DFT results

K₃InNb₂O₈ [P3̄m1, No. 164] was studied in r2SCAN+D3(BJ)-ATM, where its frequency of the lowest Γ-point optical mode (negative values denote imaginary frequencies) equals 10.11 1/cm, its mean high-frequency relative permittivity equals 3.142 and its long-wavelength refractive index n∞ averaged over polarisation directions equals 1.773. Within PBEsol, SrLaAuGa [F4̄3m, No. 216] (at the lattice parameters of CaLaAuGa) is found to have a frequency of the lowest Γ-point optical mode (negative values denote imaginary frequencies) of 69.20 1/cm. Within HSE12, Ni₂AlGa [P4/mmm, No. 123] is found to have a frequency of the lowest Γ-point optical mode (negative values denote imaginary frequencies) of 115.3 1/cm. Within GFN1-xTB (tight binding), Ge5Si3 [Pm] (+2.4% biaxial strain in the (001) plane) is found to have a frequency of the lowest Γ-point optical mode (negative values denote imaginary frequencies) of 57.59 1/cm. Within PBEsol, Rb2AuCuSe2 [C2/m] (+1% uniaxial strain along [001]) is found to have a frequency of the lowest Γ-point optical mode (negative values denote imaginary frequencies) of 23.67 1/cm, a mean high-frequency relative permittivity of 5.055 and a long-wavelength refractive index n∞ averaged over polarisation directions of 2.248. La2Zr3Zn2 [R3m] was studied in PBEsol, where its frequency of the lowest Γ-point optical mode (negative values denote imaginary frequencies) equals 62.00 1/cm. Ga₃Al₂BAs₆ [P3m1, No. 156] ((0001)-plane biaxial strain: -0.8%) was studied in PET-OMAD-S (machine-learned potential), where its frequency of the lowest Γ-point optical mode (negative values denote imaginary frequencies) equals 38.17 1/cm. IrPt3Rh4 [R-3m] was studied in PET-OMat-S (machine-learned potential), where its frequency of the lowest Γ-point optical mode (negative values denote imaginary frequencies) equals 97.68 1/cm. stannite-type Cu₂CdSiTe₄ was studied in PET-MAD-S 1.6 (machine-learned potential), where its frequency of the lowest Γ-point optical mode (negative values denote imaginary frequencies) equals 46.34 1/cm. Within r2SCAN+D3(BJ)-ATM, CsSrH₂F [P4/mmm, No. 123] (at the lattice parameters of CsCaH₂F) is found to have a frequency of the lowest Γ-point optical mode (negative values denote imaginary frequencies) of -40.70 1/cm, a mean high-frequency relative permittivity of 3.015, a long-wavelength refractive index n∞ averaged over polarisation directions of 1.736 and a signed birefringence (nε − nω) of 0.005. Within PBEsol, RaAlO₆I [P312, No. 149] is found to have a frequency of the lowest Γ-point optical mode (negative values denote imaginary frequencies) of 79.63 1/cm, a mean high-frequency relative permittivity of 3.415, a long-wavelength refractive index n∞ averaged over polarisation directions of 1.848 and a signed birefringence (nε − nω) of -0.072. Within PET-OMAD-S (machine-learned potential), SrCa₂PbTeSe₃ [Pm, No. 6] is found to have a frequency of the lowest Γ-point optical mode (negative values denote imaginary frequencies) of 36.57 1/cm. Within PBEsol, KGaSe₂ [C2/c, No. 15] is found to have a frequency of the lowest Γ-point optical mode (negative values denote imaginary frequencies) of 25.06 1/cm, a mean high-frequency relative permittivity of 4.868 and a long-wavelength refractive index n∞ averaged over polarisation directions of 2.206. Within MACE-MPA-0 (machine-learned potential), Ti₂Au₂C [R3̄m, No. 166] is found to have a frequency of the lowest Γ-point optical mode (negative values denote imaginary frequencies) of 41.42 1/cm. InGaS2 [Cm] was studied in rev-vdW-DF2, where its frequency of the lowest Γ-point optical mode (negative values denote imaginary frequencies) equals 77.96 1/cm. Within PBEsol, In₄AlP₄Sb [R3m, No. 160] (at the lattice parameters of In₄AlAs₄Sb) is found to have a frequency of the lowest Γ-point optical mode (negative values denote imaginary frequencies) of 37.61 1/cm. Y3Ga2InN6 [C2/m] was studied in PET-MAD-S 1.6 (machine-learned potential), where its frequency of the lowest Γ-point optical mode (negative values denote imaginary frequencies) equals -280.7 1/cm. Within HSE06, Y₆WO₁₂ [R3̄, No. 148] (uniaxial strain ε = -1.2% along [0001]) is found to have a frequency of the lowest Γ-point optical mode (negative values denote imaginary frequencies) of 111.6 1/cm. Within PBEsol, LaCuGe3 [I4mm] is found to have a frequency of the lowest Γ-point optical mode (negative values denote imaginary frequencies) of 81.96 1/cm, a basal-plane ρe-ph at room temperature of 13.80 micro-ohm cm, a phonon-limited resistivity along the c axis at room temperature of 71.84 micro-ohm cm, a λep of 0.505 and an electronic mean free path at room temperature of 7.365 nm. Within PET-OMAD-S (machine-learned potential), As₄Te₃ [R3̄m, No. 166] is found to have a frequency of the lowest Γ-point optical mode (negative values denote imaginary frequencies) of 52.23 1/cm. Al2TaC3 [P-3m1] (+2% biaxial strain in the (10-10) plane) was studied in MACE-MPA-0 (machine-learned potential), where its frequency of the lowest Γ-point optical mode (negative values denote imaginary frequencies) equals 59.94 1/cm. Within HSE06, Ir₅Co₃ [P4/mmm, No. 123] is found to have a frequency of the lowest Γ-point optical mode (negative values denote imaginary frequencies) of 52.69 1/cm. Ba3SrAu2O4I2 [Cm] was studied in r2SCAN, where its frequency of the lowest Γ-point optical mode (negative values denote imaginary frequencies) equals 41.24 1/cm, its mean high-frequency relative permittivity equals 3.845 and its long-wavelength refractive index n∞ averaged over polarisation directions equals 1.961. Within PBEsol, wurtzite InSb [P63mc] is found to have a frequency of the lowest Γ-point optical mode (negative values denote imaginary frequencies) of 28.09 1/cm. Within rVV10, PI3 [P-1] is found to have a frequency of the lowest Γ-point optical mode (negative values denote imaginary frequencies) of 22.58 1/cm. Cd₃HgTe₄ [R3m, No. 160] (at a pressure of 0.5 GPa) was studied in HSE06, where its frequency of the lowest Γ-point optical mode (negative values denote imaginary frequencies) equals 21.48 1/cm. CuTlO₂ [R3̄m, No. 166] was studied in r2SCAN, where its frequency of the lowest Γ-point optical mode (negative values denote imaginary frequencies) equals 109.0 1/cm. Cs2MgI2Cl2 [I4/mmm] (-1.5% uniaxial strain along [100]) was studied in PBEsol, where its frequency of the lowest Γ-point optical mode (negative values denote imaginary frequencies) equals 34.82 1/cm, its mean high-frequency relative permittivity equals 3.296 and its long-wavelength refractive index n∞ averaged over polarisation directions equals 1.815. Within HSE06+D3, Ga2PbBr6 [R3] (-3% biaxial strain in the (0001) plane) is found to have a frequency of the lowest Γ-point optical mode (negative values denote imaginary frequencies) of 22.63 1/cm. Within HSE06, AgMnAlTe₃ [Cm, No. 8] (remark: not the ground state) is found to have a frequency of the lowest Γ-point optical mode (negative values denote imaginary frequencies) of 35.01 1/cm. Within HISS+SOC, Ba₂SrIn [P4/mmm, No. 123] is found to have a frequency of the lowest Γ-point optical mode (negative values denote imaginary frequencies) of 48.59 1/cm. LiPbAs [P4/nmm, No. 129] was studied in PBEsol, where its frequency of the lowest Γ-point optical mode (negative values denote imaginary frequencies) equals 45.03 1/cm.